Calculated properties

Crystal, System, Method, Remark, Result
polar o-HfO2 with 3.12% of the cations replaced by Mn and 1.56% of the O sites left vacant as compensation, "all stresses relaxed to zero, one SQS model Hf31MnO63, homogeneous (not domain-wall) switching with polar and spacer layers swapped", DFT-PBEsol, not checked against measurements, energy difference between the reversed and initial states at fixed dopant positions 16.7 meV per formula unit; Psp (half the switching charge along c) 51.6 μC/cm2
polar orthorhombic (Pca21) Hf0.5Zr0.5O2 with Al on 6.25% of the cation sites and compensating vacancies on 1.56% of the O sites, "(111) film at 0% biaxial strain, one quasi-random Hf15Zr15Al2O63 cell, uniform polarization reversal with the polar and spacer layers swapping roles", r2SCAN+rVV10, not checked against measurements, energy difference between the reversed and initial states at fixed dopant positions 22.9 meV per formula unit; Psp (half the switching charge along c) 41.2 μC/cm2; spontaneous polarization Ps perpendicular to the film plane 24.0 μC/cm2
Pca2₁ HfO2 with an uncompensated oxygen-vacancy concentration of 3.12% of the O sublattice, "(001) film at 0% biaxial strain, Hf32O62 cell, uniform polarization reversal through the tetragonal structure", DFT-r2SCAN, not checked against measurements, energy difference between the reversed and initial states at fixed dopant positions 0.0 meV per formula unit; Psp (half the switching charge along c) 53.2 μC/cm2
"Ti-substituted Pca2₁ Hf0.5Zr0.5O2, 6.25% of cation sites", "(111) film with εxx = εyy = 0% in the film plane, one Hf15Zr15Ti2O64 SQS supercell, homogeneous reversal, former spacer layers carrying the polarization afterwards and former polar layers acting as spacers", DFT (LDA), not checked against measurements, energy difference between the reversed and initial states at fixed dopant positions -0.1 meV per formula unit; Psp (half the switching charge along c) 57.3 μC/cm2
"polar orthorhombic (Pca21) HfO2 with Al on 3.12% of the cation sites, Sc on 3.12% of the cation sites and compensating vacancies on 1.56% of the O sites", "stress-free, one quasi-random Hf30AlScO63 cell, uniform polarization reversal with the polar and spacer layers swapping roles", r2SCAN+rVV10, not checked against measurements, energy difference between the reversed and initial states at fixed dopant positions 13.4 meV per formula unit; Psp (half the switching charge along c) 50.2 μC/cm2
cation-codoped polar orthorhombic Hf0.5Zr0.5O2 containing Ga (3.12% of cation sites) and Ta (3.12% of cation sites), "all stresses relaxed to zero, one SQS model Hf15Zr15GaTaO64, homogeneous (not domain-wall) switching with polar and spacer layers swapped", DFT-r2SCAN, not checked against measurements, energy difference between the reversed and initial states at fixed dopant positions -1.0 meV per formula unit; Psp (half the switching charge along c) 49.4 μC/cm2
polar o-HfO2 with 6.25% of the cations replaced by Nd and 1.56% of the O sites left vacant as compensation, "all stresses relaxed to zero, one SQS model Hf30Nd2O63, homogeneous (not domain-wall) switching with polar and spacer layers swapped", DFT (LDA), not checked against measurements, energy difference between the reversed and initial states at fixed dopant positions 24.6 meV per formula unit; Psp (half the switching charge along c) 50.6 μC/cm2
"Pca2_1 Hf0.5Zr0.5O2:(Al,Sc) with 6.25% Al and 6.25% Sc on the cation sublattice and 3.12% charge-compensating V_O on the O sublattice", "stress-free, single Hf14Zr14Al2Sc2O62 special quasirandom structure, collective polarization reversal through the nonpolar tetragonal intermediate", r2SCAN+rVV10, not checked against measurements; a more distorted form of the stress-free polar phase is lower, energy difference between the reversed and initial states at fixed dopant positions 44.7 meV per formula unit; Psp (half the switching charge along c) 43.4 μC/cm2
"ferroelectric orthorhombic phase of HfO2 with 75% Zr on cation sites, the dopants filling neighbouring cation layers perpendicular to [010] one after another", "uniform P → −P switching, polar ↔ spacer layer conversion, unstressed Zr24Hf8O64 cell", DFT-PBEsol, not checked against measurements, energy difference between the reversed and initial states at fixed dopant positions 0.0 meV per formula unit; Psp (half the switching charge along c) 54.5 μC/cm2
"Ti-substituted Pca2₁ ZrO2, 6.25% of cation sites", "all stresses relaxed to zero, one SQS model Zr30Ti2O64, homogeneous (not domain-wall) switching with polar and spacer layers swapped", DFT-PBEsol, not checked against measurements, energy difference between the reversed and initial states at fixed dopant positions 0.0 meV per formula unit; Psp (half the switching charge along c) 53.7 μC/cm2
polar o-HfO2 with 18.8% of the cations replaced by Al and 4.69% of the O sites left vacant as compensation, "all stresses relaxed to zero, one SQS model Hf26Al6O61, homogeneous (not domain-wall) switching with polar and spacer layers swapped", DFT-PBEsol, not checked against measurements; the polar phase is strongly distorted, energy difference between the reversed and initial states at fixed dopant positions 7.2 meV per formula unit; Psp (half the switching charge along c) 28.5 μC/cm2
polar o-Hf0.5Zr0.5O2 with 6.25% of the cations replaced by Y and 1.56% of the O sites left vacant as compensation, "(001) film with εxx = εyy = 0% in the film plane, one Hf15Zr15Y2O63 SQS supercell, homogeneous reversal, former spacer layers carrying the polarization afterwards and former polar layers acting as spacers", DFT-r2SCAN, not checked against measurements, energy difference between the reversed and initial states at fixed dopant positions 16.5 meV per formula unit; Psp (half the switching charge along c) 46.6 μC/cm2
polar o-ZrO2 with 6.25% of the cations replaced by Gd and 1.56% of the O sites left vacant as compensation, "(111) film with εxx = εyy = -1% in the film plane, one Zr30Gd2O63 SQS supercell, homogeneous reversal, former spacer layers carrying the polarization afterwards and former polar layers acting as spacers", DFT (LDA), not checked against measurements, energy difference between the reversed and initial states at fixed dopant positions 12.0 meV per formula unit; Psp (half the switching charge along c) 46.9 μC/cm2
polar o-Hf0.5Zr0.5O2 with 6.25% of the cations replaced by Sc and 1.56% of the O sites left vacant as compensation, "all stresses relaxed to zero, one SQS model Hf15Zr15Sc2O63, homogeneous (not domain-wall) switching with polar and spacer layers swapped", DFT-PBEsol, not checked against measurements, energy difference between the reversed and initial states at fixed dopant positions 13.8 meV per formula unit; Psp (half the switching charge along c) 50.4 μC/cm2
"Sn-substituted Pca2₁ ZrO2, 3.12% of cation sites", "all stresses relaxed to zero, one SQS model Zr31SnO64, homogeneous (not domain-wall) switching with polar and spacer layers swapped", DFT-PBEsol, not checked against measurements, energy difference between the reversed and initial states at fixed dopant positions -0.1 meV per formula unit; Psp (half the switching charge along c) 53.4 μC/cm2
polar o-HfO2 co-doped with cation-site Gd (3.12%) and anion-site F (1.56%), "all stresses relaxed to zero, one SQS model Hf31GdO63F, homogeneous (not domain-wall) switching with polar and spacer layers swapped", DFT-r2SCAN, not checked against measurements, energy difference between the reversed and initial states at fixed dopant positions 15.2 meV per formula unit; Psp (half the switching charge along c) 50.6 μC/cm2